{"formula": "Ca2CrN2", "sg": "C2/m", "xc": "PBEsol+DMFT", "calculated energy gap [eV]": 0.00}
{"formula": "Ta2Si", "sg": "#164", "case": "-1% biaxial strain parallel to (10-10)", "observed": "unstrained Ta2Si (I4/mcm): band gap 0 eV (metallic, no gap)", "xc": "HSE06", "calculated energy gap [eV]": 0.00}